Crystal, System, Theory, Mean static permittivity (at fixed strain), Lowest principal static permittivity (at fixed strain), Middle principal static permittivity (at fixed strain), Highest principal static permittivity (at fixed strain)
"gallium and phosphorus co-doped Hf₀.₅Zr₀.₅O₂, monoclinic P21/c polymorph, 3.12% and 3.12% of cation sites respectively", "relaxed lattice parameters and positions (zero stress), one Hf₁₅Zr₁₅GaPO₆₄ SQS, no configurational averaging", LDA, 18.2, 15.4, 18.6, 20.5